Simulation summary

* cubic Al2Pd (Fm-3m): r2SCAN meta-GGA bulk modulus K 121 GPa
* orthorhombic Ga5Rh6Ni (Immm): r2SCAN meta-GGA shear modulus G 88 GPa, Young's modulus 232 GPa
* MgGeP2 (I-42d): derived from AMSET without the carriers' screening of phonons (r2SCAN's bands fitted to HSE06's, with spin-orbit coupling), and from the phonons' Boltzmann equation (r2SCAN+rVV10) peak n-type ZT at 900 K with the lattice thermal conductivity scaled from 300 K 0.348
* hexagonal AlFe3Zr2 (P63/mmc): r2SCAN meta-GGA mass density 6.83 g cm⁻³, energy above the convex hull of competing phases -8 meV atom⁻¹, cohesive energy (E_coh) 5.14 eV per atom, DOS(EF) 0.57 per eV per atom